DFT results

| crystal | space group | system | functional | remark | result |
|---|---|---|---|---|---|
| Ta2Nb | I4/mmm | (100) surface, 8.2 Å film | r2SCAN | - | E_surf 2.59 J/m^2 |
| Mg7Sc | I4/mmm | neutral Sc vacancy, 72-atom cell, Mg-rich | r2SCAN+rVV10 | - | defect formation energy 1.29 eV |
| Cd3 Mg1 Te6 Zn2 | Cm, #8 | - | PBEsol | - | CBM effective mass 0.09 m₀ |
| C2 N5 Zr7 | P-1, #2 | neutral Zr vacancy defect (Vac_Zr) (next to 3 C and 3 N), 28-site supercell | PBEsol | - | electronic DOS in a window of about ±0.4 eV centered on the Fermi energy 0.228 states/eV per atom |
| Ti3Si5C8 | Pm | Ge substituting for C (site 3 of 8), 1 in 16 | HSE06 | - | calculated max. energy gap near E_F 0.958 eV; calculated occupied-unoccupied gap 0.958 eV |
| Mo3 S5 Se3 Ti1 | Cm, #8 | neutral S on the Mo site (S_Mo) (site 2 of 3), 24-site supercell | r2SCAN+D3(BJ)-ATM | - | electronic DOS in a window of about ±0.4 eV centered on the Fermi energy 0.359 states/eV per atom |
| Cu1 Mo4 Nb1 Pt2 | P-4m2, #115 | neutral Nb vacancy defect (Vac_Nb), 32-atom simulation cell, with respect to the elemental phases | HSE06 | doubtful: it includes the strain energy of another functional's geometry | defect formation energy 3.68 eV |
| Ga3 Ni1 Si2 Y3 | P-62m, #189 | (10-10)-oriented surface, 5.9 Å thick film | PBEsol | - | electronic DOS in a window of about ±0.2 eV centered on the Fermi energy 0.343 states/eV per atom |
| MnGe | P6/mmm | (10-10) surface, 7.2 Å film | PBEsol+DMFT | - | maximum dynamically screened moment of a d shell in the paramagnetic state 2.485 μ_B; largest instantaneous d-shell magnetic moment 2.951 μ_B |
| Al5 Cu1 | P4/mmm, #123 | Si incorporated on the Al sublattice (Si_Al) (site 1 of 3), 1 of 20 replaced | r2SCAN | - | energy of substitution 0.62 eV |
| Pd7SnGe2 | Fmmm | Pt substituting for Pd (11-fold site), 1 in 21 | SOGGA | - | electronic DOS in a window of about ±0.4 eV centered on the Fermi energy 0.322 states/eV per atom |
| Bi2Sb2STe5 | P-1 | Sn substituting for Sb, 1 in 6 | r2SCAN-L | doubtful: it includes the strain energy of another functional's geometry | energy of substitution -0.11 eV |